DFT results

a-InGaZnO4 obtained at a quenching rate of 3 K ps⁻¹, Zn atom (bonded to 4 O; 3.68 Å from the defect) at an O vacancy (charge +2; the missing O was bonded to 3 In and 1 Zn; nearest metals In at 2.2 Å, In at 2.3 Å, In at 2.6 Å, Zn at 2.7 Å and Ga at 3.1 Å) by r2SCAN meta-GGA (remark: not checked against measurements; a learned potential made the glass; without the cell's charged background, about 0.2 eV higher per unit of positive charge; with the core hole its sign may differ) -> initial-state Zn 1s core-level shift (CLS) from the mean Zn binding energy in the defect-free film 0.30 eV, initial-state Zn 1s core-level binding energy shift relative to the same atom in the defect-free structure 0.12 eV